compound; case; functional; mean lattice thermal conductivity at 300 K [W/(m K)]; lattice thermal conductivity across the c axis at 300 K [W/(m K)]; lattice thermal conductivity along the c axis at 300 K [W/(m K)]; mean lattice thermal conductivity at 300 K with a single isotope of each element [W/(m K)]; measured
wurtzite cadmium(II) sulfide; ε_biax = +1.5% in the (0001) plane; PET-OMat-S (machine-learned potential); 14.84; 14.63; 15.23; 15.43; "unstrained CdS (P63mc): thermal conductivity 0.16 W/(cm K), or 16 W/(m K) (283 K); unstrained CdS (greenockite, P63mc): thermal conductivity 14 W/(m K) (in the basal plane); unstrained CdS (wurtzite, P63mc): thermal conductivity 0.2 W/(cm K) (along c)"
B1 barium selenide; -2% uniaxial deformation along [111]; PET-OMat-S (machine-learned potential); 6.790; 6.747; 6.878; 6.932; -